Computed values

At the DFT-r2SCAN level, neutral hydrogen in an interstitial position in Cs$_2$TiP$_2$ [Ibam, No. 72] (calculated in a cell of 30 atoms) shows a max. displacement of host atoms of 0.136 Å. At the DFT-PBEsol level, neutral oxygen in an interstitial position in chromium diarsenide [Pnn2, No. 34] (calculated in a cell of 36 atoms) shows a max. displacement of host atoms of 0.723 Å. At the DFT-r2SCAN level, a neutral Ga interstitial in Mg6InGa5 [C2/m] (24-atom cell) shows a max. displacement of host atoms of 1.248 Å. According to DFT-r2SCAN, a neutral Kr interstitial in BaAgBi [P-6m2] (24-atom cell) has a max. displacement of host atoms of 0.586 Å. At the DFT-r2SCAN level, neutral carbon in an interstitial position in NbWAl$_6$ [C2/m, No. 12] (calculated in a cell of 24 atoms) shows a max. displacement of host atoms of 0.149 Å. At the DFT-r2SCAN level, a neutral barium interstitial in Ba$_2$CdSb$_2$ [Cmc2$_1$, No. 36] (calculated in a cell of 30 atoms) shows a max. displacement of host atoms of 1.488 Å. According to DFT-r2SCAN, a neutral strontium interstitial in Sr$_4$Zn$_2$AlSi$_5$ [P$\bar{6}$m2, No. 187] (calculated in a cell of 36 atoms) has a max. displacement of host atoms of 0.713 Å. According to DFT-r2SCAN, neutral antisite lead on the tin sublattice in PbSn$_2$Te$_3$ [Immm, No. 71] (calculated in a cell of 30 atoms) (remark: doubtful: the cells may differ in a second way, such as a distortion that only some of them made, so their differences needn't come from the stated change) has a max. displacement of host atoms of 0.140 Å. At the DFT-r2SCAN level, neutral fluorine in an interstitial position in FrAsH [C2/m, No. 12] (calculated in a cell of 36 atoms) shows a max. displacement of host atoms of 0.601 Å. According to DFT-r2SCAN, a neutral carbon interstitial in V$_4$C$_3$ [Cmmm, No. 65] (calculated in a cell of 28 atoms) has a max. displacement of host atoms of 0.072 Å. According to DFT-r2SCAN, neutral antisite arsenic on the gallium sublattice (site 3 of 4) in Ga$_2$Al$_2$N$_3$As [Cm, No. 8] (calculated in a cell of 32 atoms) has a max. displacement of host atoms of 0.442 Å. At the DFT-PBEsol level, a neutral cobalt interstitial in Co$_7$Ge$_4$ [P$\bar{6}$m2, No. 187] (calculated in a cell of 33 atoms) (remark: doubtful) shows a max. displacement of host atoms of 0.731 Å. According to r²SCAN+D3(BJ), a neutral selenium interstitial in Ta$_2$TiPt$_2$Se$_{10}$ [P1, No. 1] (calculated in a cell of 30 atoms) has a max. displacement of host atoms of 0.445 Å. According to DFT-r2SCAN, neutral hydrogen in an interstitial position in FeCo$_6$Ge [P$\bar{6}$m2, No. 187] (calculated in a cell of 24 atoms) has a max. displacement of host atoms of 0.052 Å. According to DFT-r2SCAN, a neutral polonium interstitial in zincblende beryllium polonide (calculated in a cell of 32 atoms) has a max. displacement of host atoms of 0.513 Å. At the DFT-r2SCAN level, a neutral N vacancy (5-fold site) in Ca5TaN4F2 [Amm2] (36-atom cell) shows a max. displacement of host atoms of 0.617 Å. At the DFT-r2SCAN level, neutral carbon in an interstitial position in HfAuAg [I4mm, No. 107] (calculated in a cell of 27 atoms) shows a max. displacement of host atoms of 0.463 Å. According to DFT-PBEsol, a neutral oxygen vacancy (6-fold site) in Ba$_2$EuNbO$_6$ [I4/m, No. 87] (calculated in a cell of 30 atoms) has a max. displacement of host atoms of 0.420 Å. According to DFT-r2SCAN, neutral antisite barium on the calcium sublattice (next to 3 Ba, 6 Ca and 3 Sr) in BaSr$_2$Ca$_4$ [P3m1, No. 156] (calculated in a cell of 28 atoms) has a max. displacement of host atoms of 0.069 Å. At the DFT-HSE06 level, a neutral oxygen interstitial in Pb$_2$AlTaO$_6$ [Fm$\bar{3}$m, No. 225] (calculated in a cell of 30 atoms) shows a max. displacement of host atoms of 0.451 Å. According to DFT-r2SCAN, a neutral carbon interstitial in Si$_{11}$C [P$\bar{4}$m2, No. 115] (calculated in a cell of 48 atoms) has a max. displacement of host atoms of 0.671 Å. At the r²SCAN+D3(BJ) level, neutral hydrogen in an interstitial position in ZrTiSnS$_6$ [P3m1, No. 156] (calculated in a cell of 36 atoms) shows a max. displacement of host atoms of 0.143 Å. At the DFT-PBEsol level, neutral hydrogen in an interstitial position in rubidium(I) oxide [R$\bar{3}$m, No. 166] (calculated in a cell of 24 atoms) shows a max. displacement of host atoms of 0.534 Å. At the r²SCAN+rVV10 level, a neutral chlorine interstitial in SnClBr [Pnma, No. 62] (calculated in a cell of 24 atoms) shows a max. displacement of host atoms of 1.309 Å.